First-principles data

C on O's site in bixbyite In2O3 in Ia-3 (charge +3, spin 1/2, about C1 symmetry, nucleus: In with 6 O at 2.13 to 2.20 Å, 6.4 Å from the atom with the most spin) was studied in HSE06 hybrid DFT (remark: this charge is never the stable one), where its CQ(¹¹⁵In) equals -117 MHz, its quadrupole asymmetry parameter equals 0.56, its atomic spin population (Voronoi partitioning) equals 0.004 electrons, its PAW-sphere s spin population of the atom equals 0.002 electrons, its p-orbital spin population in the atom's PAW sphere equals 0.001 electrons and its Nd↑ − Nd↓ in the atom's PAW sphere equals 0.001 electrons.